At the GGA-PBEsol level, CuPtNi2Al2 [Amm2] (remark: without LO-TO splitting) shows a highest optical phonon frequency at Γ of 359 cm⁻¹.

According to HSE06+D3, Sb4TeSe3Cl4 [P3m1] (-1.6% biaxial strain in the (0001) plane) has a computed electronic band gap of 1.69 eV.

At the r²SCAN level, BaAu4Bi4 [I4/m] (remark: without LO-TO splitting) shows a highest optical phonon frequency at Γ of 140 cm⁻¹.

At the MACE-MPA-0 (machine-learned potential) level, ordered Si0.2Ge0.8 [R-3m] (-1% biaxial strain in the (11-20) plane) shows an elastic strain energy of 2.316 meV atom⁻¹ and an average in-plane stress (tensile positive) of -1.688 GPa.

According to SevenNet-0 (machine-learned potential), Hg2ZnSe2Te [I-4m2] has a formation energy of -0.35 eV/atom.

According to GGA-PBEsol, La2AlSi [Amm2] (-3% biaxial strain in the (010) plane) has a DOS within ~0.2 eV of E_F of 0.705 states/eV per atom, an elastic strain energy of 15.51 meV atom⁻¹ and an average in-plane stress (tensile positive) of -3.232 GPa.

At the evGW@r2SCAN level, BaSr3O4 [Pm-3m] shows a computed electronic band gap of 4.78 eV.

At the SOGGA level, Cs2PdH6 [Fm-3m] shows a computed E_g (direct) of 3.325 eV.

According to mBEEF, Ta3WAl12 [Immm] has a DOS within ~0.4 eV of E_F of 0.270 states/eV per atom.

According to r2SCAN+rVV10, MoPt2S6 [C2/m] has a formation energy of -0.52 eV/atom.

At the r²SCAN level, TiNbV2N4 [P4/mmm] (+2% biaxial strain in the (110) plane) shows a unit-cell edge length a of 3.010 Å, a lattice parameter c of 8.617 Å, a density of 6.355 g/cm³, a mean nearest-neighbour distance of 2.097 Å, a minimum distance from Ti to its nearest neighbors of 2.097 Å and a longest Ti–neighbour distance in the first coordination sphere of 2.160 Å.

According to rev-vdW-DF2, YPd5Al4 [P4/mmm] (+1.5% uniaxial strain along [100]) (remark: doubtful) has a DOS within ~0.2 eV of E_F of 0.402 states/eV per atom.